Calculated properties

Cr adatom on a freestanding 2H-MoSe2 monolayer
functional: r2SCAN+rVV10+SOC
remark: such values missed their lab check
(0/+) CTL above the VBM: 0.78 eV
(0/+) CTL below the CBM: 0.68 eV
vacuum-referenced (+1/0) charge transition level: -4.70 eV

1T-HfS2 (P-3m1), Ru on Hf's site
functional: G0W0 from r2SCAN + r2SCAN+rVV10 relaxation energies
remark: less sure for a partly filled d or f shell; a doubtful quasiparticle; not converged with the cell's size; not checked against measurements
(2-/-) CTL above the VBM: 1.45 eV